{"formula": "β-silicon carbide", "case": "+3% biaxial strain parallel to (111)", "xc": "PBEsol", "energy relative to the unstrained cell [meV/atom]": 31.63, "mean in-plane stress, positive in tension [GPa]": 15.67}
{"formula": "LiSbSe₂", "sg": "I4₁/amd", "case": "+1.5% biaxial strain parallel to (100)", "xc": "PBE", "energy relative to the unstrained cell [meV/atom]": 2.999, "mean in-plane stress, positive in tension [GPa]": 1.404}
{"formula": "CdZn4Se5", "sg": "I-4m2", "case": "-3% biaxial strain in the (100) plane, other dimensions held", "xc": "PET-OMAD-S (machine-learned potential)", "energy relative to the unstrained cell [meV/atom]": 19.76, "mean in-plane stress, positive in tension [GPa]": -4.784}
{"formula": "Mo₄S₃Se₅", "sg": "P3m1", "case": "-0.8% biaxial strain parallel to (0001)", "xc": "PBE+D3(BJ)", "energy relative to the unstrained cell [meV/atom]": 1.876, "mean in-plane stress, positive in tension [GPa]": -1.922}
{"formula": "SnSi3", "sg": "Fmm2", "case": "+1.8% shear strain between [100] and [001]", "xc": "PBEsol", "energy relative to the unstrained cell [meV/atom]": 0.940, "shear stress [GPa]": 0.682}
{"formula": "Ni₂PI", "sg": "Cm", "case": "+1.2% biaxial strain parallel to (001)", "xc": "PET-MAD-S 1.6 (machine-learned potential)", "energy relative to the unstrained cell [meV/atom]": 3.235, "mean in-plane stress, positive in tension [GPa]": 2.426}
{"formula": "GaB2P3", "sg": "Cmc21", "case": "+1.2% biaxial strain in the (100) plane", "xc": "PBE+D3(BJ)", "energy relative to the unstrained cell [meV/atom]": 4.240, "mean in-plane stress, positive in tension [GPa]": 3.845}
{"formula": "PdPbBi", "sg": "I4mm", "case": "+0.5% biaxial strain parallel to (001)", "xc": "LDA (VWN)", "remark": "doubtful: it includes the strain energy of another functional's geometry", "energy relative to the unstrained cell [meV/atom]": 2.732}
{"formula": "HfZrTiN3", "sg": "P3m1", "case": "-3% biaxial strain in the (0001) plane", "xc": "PBEsol", "energy relative to the unstrained cell [meV/atom]": 30.46, "mean in-plane stress, positive in tension [GPa]": -15.61}
{"formula": "HfSn₂GeO₈", "sg": "Pmmm", "case": "-1.6% biaxial strain parallel to (100)", "xc": "PBEsol", "energy relative to the unstrained cell [meV/atom]": 6.286, "mean in-plane stress, positive in tension [GPa]": -5.521}
{"formula": "HfZr₂N₃", "sg": "P2/m", "case": "+1.5% biaxial strain parallel to (001)", "xc": "SevenNet-0 (machine-learned potential)", "energy relative to the unstrained cell [meV/atom]": 5.453, "mean in-plane stress, positive in tension [GPa]": 4.784}
{"formula": "AlB₅As₆", "sg": "Pm", "case": "+1% biaxial strain parallel to (100)", "xc": "rev-vdW-DF2", "energy relative to the unstrained cell [meV/atom]": 2.569, "mean in-plane stress, positive in tension [GPa]": 2.666}
{"formula": "TiSn₃O₈", "sg": "Immm", "case": "[100] axis strained by -4.5%, remaining dimensions unchanged", "xc": "rigid-ion Morse (force field)", "energy relative to the unstrained cell [meV/atom]": 34.64, "uniaxial stress, positive in tension [GPa]": -22.18}
{"formula": "TiSnS4", "sg": "Imma", "case": "+1% uniaxial strain along [100]", "xc": "PET-OMAD-S (machine-learned potential)", "energy relative to the unstrained cell [meV/atom]": 0.531, "uniaxial stress, positive in tension [GPa]": 0.806}
{"formula": "AlB2-type yttrium diboride", "case": "-2% biaxial strain parallel to (0001)", "xc": "r2SCAN", "remark": "doubtful", "energy relative to the unstrained cell [meV/atom]": 12.51}
{"formula": "Li₂TaNbO₆", "sg": "R3̄", "case": "[0001] axis strained uniaxially by +1.5%", "xc": "PBE", "energy relative to the unstrained cell [meV/atom]": 1.567, "uniaxial stress, positive in tension [GPa]": 3.271}
{"formula": "rhombohedral perovskite potassium niobium oxide", "case": "-0.8% biaxial strain parallel to (0001)", "xc": "PBE", "energy relative to the unstrained cell [meV/atom]": 1.557, "mean in-plane stress, positive in tension [GPa]": -2.077}
{"formula": "iron digermanide (FeGe₂)", "sg": "Fmmm", "case": "sheared by +1.5% between the [100] and [001] axes", "xc": "SevenNet-0 (machine-learned potential)", "energy relative to the unstrained cell [meV/atom]": -0.012, "shear stress [GPa]": -0.026}
{"formula": "ScInN₂", "sg": "C2/m", "case": "(001)-plane biaxial strain: +1.6%, cell clamped out of plane", "xc": "PBEsol", "energy relative to the unstrained cell [meV/atom]": 8.387, "mean in-plane stress, positive in tension [GPa]": 7.098}
{"formula": "VTaCSi", "sg": "R3m", "case": "+2.4% biaxial strain parallel to (0001)", "xc": "MACE-MPA-0 (machine-learned potential)", "energy relative to the unstrained cell [meV/atom]": 11.73, "mean in-plane stress, positive in tension [GPa]": 6.012}
{"formula": "Ge3Si7", "sg": "Cm", "case": "+1.5% shear strain between [001] and [010]", "xc": "GFN1-xTB (tight binding)", "energy relative to the unstrained cell [meV/atom]": 0.612, "shear stress [GPa]": 0.578}
{"formula": "SnPt₂S₆", "sg": "P3̄1m", "case": "-2% biaxial strain parallel to (0001)", "xc": "PBE+D3(BJ)", "energy relative to the unstrained cell [meV/atom]": 9.524, "mean in-plane stress, positive in tension [GPa]": -3.776}
{"formula": "Mg2Pb", "sg": "Fm-3m", "case": "+2% uniaxial strain along [110]", "xc": "EAM (force field)", "energy relative to the unstrained cell [meV/atom]": -0.160, "uniaxial stress, positive in tension [GPa]": -0.048}
{"formula": "PtNiGe₂", "sg": "Pmn2₁", "case": "[001] axis strained uniaxially by +3%", "xc": "PW91", "remark": "doubtful: it includes the strain energy of another functional's geometry", "energy relative to the unstrained cell [meV/atom]": 3.976}
{"formula": "defect chalcopyrite cadmium gallium telluride", "sg": "I4̄", "case": "-2% biaxial strain parallel to (100)", "xc": "PET-OMAD-S+D3(BJ) (machine-learned potential)", "energy relative to the unstrained cell [meV/atom]": 4.321, "mean in-plane stress, positive in tension [GPa]": -1.217}
{"formula": "ScPb2SbO6", "sg": "Fm-3m", "case": "-1.5% biaxial strain in the (111) plane, other dimensions held", "xc": "PBE", "remark": "doubtful: the cells may differ in a second way, such as a distortion that only some of them made, so their differences needn't come from the stated change", "energy relative to the unstrained cell [meV/atom]": 6.915, "mean in-plane stress, positive in tension [GPa]": -5.535}
{"formula": "Hf₃NbO₈", "sg": "Amm2", "case": "[010] axis strained uniaxially by -3%", "xc": "PBE", "remark": "doubtful: it includes the strain energy of another functional's geometry", "energy relative to the unstrained cell [meV/atom]": 13.75}
{"formula": "In₅AlAs₆", "sg": "P3m1", "case": "(0001)-plane biaxial strain: -2.25%, cell clamped out of plane", "xc": "LDA", "remark": "doubtful", "energy relative to the unstrained cell [meV/atom]": 13.33}
{"formula": "W₂MoCo", "sg": "Fm3̄m", "case": "[111] axis strained uniaxially by +0.8%", "xc": "EAM (force field)", "energy relative to the unstrained cell [meV/atom]": 0.925, "uniaxial stress, positive in tension [GPa]": 2.440}
{"formula": "Hf₂CoNi₃Si₄", "sg": "C222", "case": "+1.5% biaxial strain parallel to (001)", "xc": "SevenNet-0 (machine-learned potential)", "energy relative to the unstrained cell [meV/atom]": 4.524, "mean in-plane stress, positive in tension [GPa]": 3.586}
{"formula": "Au₂ClBr", "sg": "I4₁md", "case": "-3.6% biaxial strain parallel to (001)", "xc": "PBE", "energy relative to the unstrained cell [meV/atom]": 4.395, "mean in-plane stress, positive in tension [GPa]": -0.605}
{"formula": "SnSiO₄", "sg": "P2", "case": "-1% biaxial strain parallel to (001)", "xc": "PBE", "energy relative to the unstrained cell [meV/atom]": 0.689, "mean in-plane stress, positive in tension [GPa]": -0.504}